VHfCuO$_5$ [P$\bar{1}$]
functional: DFT (r2SCAN)
ρ: 7.49 g/cm³
ΔE vs. competing phases: 63 meV per atom
crystal binding energy relative to isolated atoms: 6.21 eV per atom
DOS at the Fermi level: 0.09 per eV per atom

FeZr$_2$ [I4/mcm]
functional: DFT (r2SCAN)
ρ: 6.94 g/cm³
crystal binding energy relative to isolated atoms: 5.34 eV per atom
DOS at the Fermi level: 1.248 per eV per atom

RuCu$_2$S$_3$ [Cc]
functional: r2SCAN+rVV10
ρ: 5.18 g/cm³
ΔE vs. competing phases: 173 meV per atom
crystal binding energy relative to isolated atoms: 4.34 eV per atom
DOS at the Fermi level: 0.09 per eV per atom

Ba$_2$Ge$_2$Bi [P2$_1$/m]
functional: DFT (r2SCAN)
ρ: 5.67 g/cm³
crystal binding energy relative to isolated atoms: 3.61 eV per atom

Ca4As6O19 [I23]
functional: DFT (r2SCAN)
ρ: 4.63 g/cm³
ΔE vs. competing phases: 91 meV per atom
crystal binding energy relative to isolated atoms: 4.72 eV per atom

Zn$_3$O$_5$C [Cm], spin-paired calculation
functional: r2SCAN+rVV10
ρ: 5.11 g/cm³
crystal binding energy relative to isolated atoms: 4.58 eV per atom

HfP$_2$S$_6$ [Fdd2]
functional: DFT (r2SCAN)
ρ: 2.88 g/cm³
ΔE vs. competing phases: -35 meV per atom
crystal binding energy relative to isolated atoms: 4.23 eV per atom

Re$_4$Al$_6$La$_6$Sr$_6$Ba$_3$O$_{35}$ [Immm]
functional: DFT (r2SCAN)
ρ: 7.02 g/cm³
ΔE vs. competing phases: 46 meV per atom
crystal binding energy relative to isolated atoms: 6.26 eV per atom

TaYN [P4/nmm]
functional: DFT (r2SCAN)
ρ: 9.63 g/cm³
ΔE vs. competing phases: 103 meV per atom
crystal binding energy relative to isolated atoms: 6.83 eV per atom
DOS at the Fermi level: 0.69 per eV per atom

GaMn$_3$V$_2$ [P$\bar{3}$m1]
functional: DFT (r2SCAN)
ρ: 6.87 g/cm³
ΔE vs. competing phases: -11 meV per atom
crystal binding energy relative to isolated atoms: 3.94 eV per atom
DOS at the Fermi level: 0.50 per eV per atom

Al$_6$Pd$_3$Fe$_2$Li [P$\bar{3}$m1]
functional: DFT-LDA
ρ: 6.57 g/cm³
ΔE vs. competing phases: 51 meV per atom
DOS at the Fermi level: 0.29 per eV per atom

SnBiYO$_6$ [P321]
functional: r2SCAN+rVV10
ρ: 7.18 g/cm³
ΔE vs. competing phases: 97 meV per atom
crystal binding energy relative to isolated atoms: 5.14 eV per atom